DFT results

| Crystal | Symmetry | Theory | Result |
|---|---|---|---|
| LaY6Ni3 | Cmc2_1 | r2SCAN | mean Bader atomic volume of lanthanum 30.7 Å³; mean Bader atomic volume of yttrium 21.4 Å³; mean Bader atomic volume of nickel 32.6 Å³ |
| Mg2Ni5GaB2 | P4/mbm | r2SCAN | mean Bader atomic volume of magnesium 5.1 Å³; mean Bader atomic volume of nickel 13.6 Å³; mean Bader atomic volume of gallium 13.7 Å³; mean Bader atomic volume of boron 8.7 Å³ |
| GdNiGeSi | Cmcm | r2SCAN | mean Bader atomic volume of gadolinium 17.1 Å³; mean Bader atomic volume of nickel 14.7 Å³; mean Bader atomic volume of germanium 21.9 Å³; mean Bader atomic volume of silicon 14.4 Å³ |
| KNd3Te8 | P2_1/c | r2SCAN+rVV10 | mean Bader atomic volume of potassium 21.8 Å³; mean Bader atomic volume of neodymium 20.9 Å³; mean Bader atomic volume of tellurium 39.2 Å³ |
| InI2Br | P1 | r2SCAN+rVV10 | mean Bader atomic volume of indium 16.8 Å³; mean Bader atomic volume of iodine 45.4 Å³; mean Bader atomic volume of bromine 38.4 Å³ |
| Y2ScAlC | P4/mmm | r2SCAN | mean Bader atomic volume of yttrium 16.8 Å³; mean Bader atomic volume of scandium 13.1 Å³; mean Bader atomic volume of aluminum 42.3 Å³; mean Bader atomic volume of carbon 19.1 Å³ |
| HfNbSi2P2 | P4mm | r2SCAN | mean Bader atomic volume of hafnium 12.6 Å³; mean Bader atomic volume of niobium 13.1 Å³; mean Bader atomic volume of silicon 16.1 Å³; mean Bader atomic volume of phosphorus 18.8 Å³ |
| FrHF2 | I4/mcm | r2SCAN | mean Bader atomic volume of francium 39.9 Å³; mean Bader atomic volume of hydrogen 1.0 Å³; mean Bader atomic volume of fluorine 18.3 Å³ |
| Mn6Ga2C | P4/mmm | r2SCAN | mean Bader atomic volume of manganese 12.5 Å³; mean Bader atomic volume of gallium 17.2 Å³; mean Bader atomic volume of carbon 10.1 Å³ |
| Y4PSe2 | R-3m | r2SCAN+rVV10 | mean Bader atomic volume of yttrium 21.2 Å³; mean Bader atomic volume of phosphorus 29.5 Å³; mean Bader atomic volume of selenium 31.3 Å³ |
| HfMoSi | Pnma | r2SCAN | mean Bader atomic volume of hafnium 14.0 Å³; mean Bader atomic volume of molybdenum 17.5 Å³; mean Bader atomic volume of silicon 17.9 Å³ |
| Fe2Rh4GaAl | P4/mmm | r2SCAN | mean Bader atomic volume of iron 10.0 Å³; mean Bader atomic volume of rhodium 17.6 Å³; mean Bader atomic volume of gallium 11.1 Å³; mean Bader atomic volume of aluminum 5.5 Å³ |
| Pt6In5B2 | P-62m | r2SCAN | mean Bader atomic volume of platinum 20.4 Å³; mean Bader atomic volume of indium 18.1 Å³; mean Bader atomic volume of boron 6.2 Å³ |
| BaPd3Zn2 | P6/mmm | r2SCAN | mean Bader atomic volume of barium 24.6 Å³; mean Bader atomic volume of palladium 20.5 Å³; mean Bader atomic volume of zinc 13.8 Å³ |
| YbSi3 | I4/mmm | r2SCAN | mean Bader atomic volume of ytterbium 14.8 Å³; mean Bader atomic volume of silicon 17.8 Å³ |
| CeMgSn2 | I-42m | r2SCAN | mean Bader atomic volume of cerium 23.6 Å³; mean Bader atomic volume of magnesium 8.8 Å³; mean Bader atomic volume of tin 37.3 Å³ |
| ScBr3 | C2/m | r2SCAN+rVV10 | mean Bader atomic volume of scandium 10.2 Å³; mean Bader atomic volume of bromine 36.6 Å³ |
| CsTl2NpCl6 | P2_1/c | r2SCAN+U | mean Bader atomic volume of cesium 40.0 Å³; mean Bader atomic volume of thallium 34.0 Å³; mean Bader atomic volume of neptunium 21.2 Å³; mean Bader atomic volume of chlorine 35.6 Å³ |
| MgCuGe | P4/nmm | r2SCAN | mean Bader atomic volume of magnesium 6.4 Å³; mean Bader atomic volume of copper 14.8 Å³; mean Bader atomic volume of germanium 27.8 Å³ |
| Sr2NiZn6 | P-3m1 | r2SCAN | mean Bader atomic volume of strontium 18.7 Å³; mean Bader atomic volume of nickel 18.7 Å³; mean Bader atomic volume of zinc 20.1 Å³ |
| Zr6PdIn | I4/mmm | r2SCAN | mean Bader atomic volume of zirconium 20.8 Å³; mean Bader atomic volume of palladium 24.7 Å³; mean Bader atomic volume of indium 24.9 Å³ |
| WPd6Cu5 | Cmmm | r2SCAN | mean Bader atomic volume of tungsten 13.5 Å³; mean Bader atomic volume of palladium 15.5 Å³; mean Bader atomic volume of copper 11.2 Å³ |
| Fr2CuI5 | Fmmm | r2SCAN+rVV10 | mean Bader atomic volume of francium 45.2 Å³; mean Bader atomic volume of copper 22.0 Å³; mean Bader atomic volume of iodine 51.4 Å³ |
| K2AlP2S7 | C2/m | r2SCAN+rVV10 | mean Bader atomic volume of potassium 21.7 Å³; mean Bader atomic volume of aluminum 4.8 Å³; mean Bader atomic volume of phosphorus 10.5 Å³; mean Bader atomic volume of sulfur 31.3 Å³ |
| Ba2GaAlTe5 | Cmc2_1 | r2SCAN+rVV10 | mean Bader atomic volume of barium 28.2 Å³; mean Bader atomic volume of gallium 17.7 Å³; mean Bader atomic volume of aluminum 9.6 Å³; mean Bader atomic volume of tellurium 44.3 Å³ |
| Na4Zr2TiO4(CO3)4 | C2/c | r2SCAN | mean Bader atomic volume of sodium 8.5 Å³; mean Bader atomic volume of zirconium 9.7 Å³; mean Bader atomic volume of titanium 6.8 Å³; mean Bader atomic volume of carbon 3.1 Å³; mean Bader atomic volume of oxygen 14.2 Å³ |
| Sn3(BF4)F5 | P2_1/c | r2SCAN+rVV10 | mean Bader atomic volume of tin 21.6 Å³; mean Bader atomic volume of boron 1.0 Å³; mean Bader atomic volume of fluorine 14.4 Å³ |
| Fe3Al5O12 | C2/m | r2SCAN+U | mean Bader atomic volume of iron 9.3 Å³; mean Bader atomic volume of aluminum 3.2 Å³; mean Bader atomic volume of oxygen 12.8 Å³ |
| Ca2Pt4Zn3In | P-4m2 | r2SCAN | mean Bader atomic volume of calcium 13.8 Å³; mean Bader atomic volume of platinum 25.9 Å³; mean Bader atomic volume of zinc 14.1 Å³; mean Bader atomic volume of indium 18.6 Å³ |
| GdCCl | C2/m | r2SCAN+rVV10 | mean Bader atomic volume of gadolinium 16.3 Å³; mean Bader atomic volume of carbon 13.8 Å³; mean Bader atomic volume of chlorine 30.7 Å³ |
| C17H11FN4O3S2 | P-1 | r2SCAN+rVV10 | mean Bader atomic volume of carbon 9.5 Å³; mean Bader atomic volume of hydrogen 6.1 Å³; mean Bader atomic volume of oxygen 17.5 Å³; mean Bader atomic volume of nitrogen 11.4 Å³; mean Bader atomic volume of sulfur 25.2 Å³; mean Bader atomic volume of fluorine 16.2 Å³ |
| Lu3BiO3 | C2/m | r2SCAN | mean Bader atomic volume of lutetium 13.6 Å³; mean Bader atomic volume of bismuth 38.8 Å³; mean Bader atomic volume of oxygen 14.6 Å³ |